compound	symmetry	theory	result
Pd6Mg5Ca	P2/m, no. 10	DFT-r2SCAN	interband ε2 at 3 eV 6.0; interband ε2 at 5 eV 3.7
ZrGa2Ge	I4/mmm	DFT-r2SCAN	rigidity modulus 37.9 GPa; Young's modulus of elasticity 101 GPa; Poisson coefficient 0.34; mass density 7.26 g/cm3; B 99.8 GPa; A^U 1.8
Ta3ScMg2N6	C2/m, no. 12	DFT-r2SCAN	reflectance (λ = 450 nm) 24 %; reflectance (λ = 550 nm) 48 %; reflectance (λ = 633 nm) 56 %; reflectance (λ = 650 nm) 57 %
Au2Cs2Se3	C2/c, no. 15	r²SCAN+rVV10	formation energy -0.77 eV per atom
Ni4TiZr2Sb4	I-42m, no. 121	DFT-r2SCAN	formation energy -0.68 eV per atom
ZrTm3Li3S8	R-3m, no. 166	DFT-r2SCAN	Zr NQCC (absolute value) 1.61 MHz; highest NQR transition frequency for Zr 0.484 MHz
Sr2RhIrO8	P-1	r²SCAN shifted to the HSE06 gap	static refractive index n(0) 2.75; high-frequency dielectric constant 7.55; index of refraction at 589 nm 3.14; birefringence in the long-wavelength limit 0.700; refractive-index anisotropy at 589 nm 1.429; energy at which direct absorption first reaches 1 per micrometre 1.19 eV
MgSb2	Immm, no. 71	r²SCAN+rVV10	Sb 5s orbital occupancy per atom 1.8; centroid of the occupied Sb 5s PDOS (EF = 0) -9.16 eV; Sb 5p orbital occupancy per atom 3.7; centroid of the occupied Sb 5p PDOS (EF = 0) -2.90 eV
AgNa2Br2Cl	I4/mmm, no. 139	r²SCAN+rVV10	energy above the ground-state hull 37 meV/atom; cohesive energy per atom 3.04 eV per atom; mass density 4.07 g/cm3
SnKCsSeS2	C2/m, no. 12	r²SCAN+rVV10	Vzz(Cs) 4.83 ×10²¹ V/m²; Cs-site field-gradient asymmetry parameter 0.25; Cs NQCC (absolute value) 0.400 MHz; highest NQR transition frequency for Cs 0.085 MHz; Vzz(K) -0.59 ×10²¹ V/m²; K-site field-gradient asymmetry parameter 0.43
Mo2Cs3I9	P6_3/mmc, no. 194	r²SCAN+U+rVV10	shortest Mo–I bond length 2.78 Å; shortest Cs–I bond length 3.96 Å
WPd6Cu	P4/mmm	DFT-r2SCAN	B0 207 GPa
Ni2HfScSb2	I-42d, no. 122	DFT-r2SCAN	average Bader volume per Sc atom 11.4 Å³; average Bader volume per Hf atom 14.9 Å³; average Bader volume per Ni atom 15.9 Å³; average Bader volume per Sb atom 27.0 Å³
CsRbPaO4	I4mm	DFT-r2SCAN	Cs 5p orbital occupancy per atom 5.9; centroid of the occupied Cs 5p PDOS (EF = 0) -7.00 eV; Rb 4p orbital occupancy per atom 5.9; centroid of the occupied Rb 4p PDOS (EF = 0) -9.75 eV; Pa 6d orbital occupancy per atom 1.7; centroid of the occupied Pa 6d PDOS (EF = 0) -2.73 eV
Al2Au3Sr3	Cmcm, no. 63	DFT-r2SCAN	hyperbolic window width 0.00 eV; mean ε2 over 800–2500 nm (interband only, no Drude term) 37
MnBa2Si2O7	P-42_1m, no. 113	r²SCAN+U	hydrostatic pressure coefficient of the energy gap 18.1 meV/GPa; computed ∂Eg/∂(ln V) -1.59 eV; computed change in the smallest direct energy gap per unit volumetric strain -1.44 eV; log-log slope of magnetic moment versus volume 0.02; B 87.6 GPa